Calculated properties

Task: estimate the HISS result for a film with its surfaces parallel to the (10-10) planes of RhPdAs (around 11 Å in thickness, indices relative to the ordered structure's axes, outermost Pd exchanged for Ni).
Answer: density of states within about 0.2 eV of the Fermi level 0.170 states/eV per atom

Q: What does r2SCAN give for the (10-10) surface of Y3CBi [P63/mmc] (11.7 Å film)?
A: The work function is 3.47 eV.

Q: What does SCAN+rVV10 give for a cadmium-for-sodium substitution in cubic Rb2NaAsF6 [Fm-3m] (substitution level 1/4) (remark: doubtful: it includes the strain energy of another functional's geometry)?
A: The substitution energy is 4.37 eV.

Q: What does r2SCAN give for a magnesium-for-zinc substitution in trigonal HfCuZn [P31m] (substitution level 1/9)?
A: The substitution energy is 0.77 eV.

Task: estimate the HSE06 result for the (101) surface of NbAu4 [I4/mmm] (5.7 Å film).
Answer: density of states within about 0.2 eV of the Fermi level 0.375 states/eV per atom

As measured, PBr5 (Pbcm) has a formation enthalpy of -269.9 kJ/mol, or -0.4662 eV/atom (298.15 K).
Task: estimate the PBEsol result for orthorhombic phosphorus pentabromide [Pbcm].
Answer: formation energy -0.52 eV per atom

Q: What does PBEsol give for the tetragonal LaRhGa(100) surface [P4/nmm] (t_film = 10.7 Å)?
A: The surface energy is 1.14 J/m².

Task: estimate the r2SCAN result for Hf substituting for Ti (next to 4 Ga and 8 Ti) in Ti2Ga [Cmcm] (1 in 24).
Answer: substitution energy 0.50 eV

Task: estimate the HSE06 result for the tetragonal Fe2Al(100) surface [I4/mmm] (t_film = 5.7 Å) (remark: doubtful: it includes the strain energy of another functional's geometry).
Answer: surface energy 1.93 J/m²

Task: estimate the r2SCAN result for a bromine-for-oxygen substitution in tetragonal copper(II) oxide [P42/mmc] (substitution level 1/16) (remark: doubtful: a missing or small moment may come from starting with too little spin, or none).
Answer: density of states within about 0.4 eV of the Fermi level 0.560 states/eV per atom

Task: estimate the PBEsol+DMFT result for the monoclinic Mn2Ni4Zn3(001) surface [C2/m] (t_film = 14.7 Å).
Answer: largest lasting moment of a d shell in the paramagnet 3.317 μB and largest instantaneous moment of a d shell 3.494 μB

Task: estimate the r²SCAN+D3(BJ) result for an arsenic-for-selenium substitution in orthorhombic NbW3S6Se2 [Imm2] (substitution level 1/4).
Answer: substitution energy 1.71 eV